First-principles data

PBEsol run on orthorhombic W2IrCuAl2 (space group #22) finished: longitudinal speed of sound in a polycrystal = 5.006 km/s, transverse speed of sound in a polycrystal = 2.346 km/s, elastic Debye temperature = 320.4 K
PET-MAD-S 1.6 (machine-learned potential) run on tetragonal W5Nb3 (space group #115) (remark: without LO-TO splitting) finished: top optical phonon = 267 cm-1
SOGGA run on monoclinic Ba3Mg2As4 (space group #12), at 3 GPa finished: lowest optical phonon at the zone centre (negative if imaginary) = 63.74 cm⁻¹
PBEsol run on orthorhombic SrPtO3 (space group #74), -2% biaxial strain in the (100) plane finished: volume = 12.1 Å³/atom
HSEsol+SOC run on trigonal BaLaPd2P2 (space group #164), at 6 GPa finished: volume = 20.7 Å³/atom
HISS run on Pt6Si3Ge (space group C2/m) finished: volume = 15.0 Å³/atom
r2SCAN run on tetragonal B2PAs (space group #115), at 4 GPa finished: calculated band gap = 1.26 eV
LDA run on tetragonal LaNiN2 (space group #123) finished: calculated band gap = 0.00 eV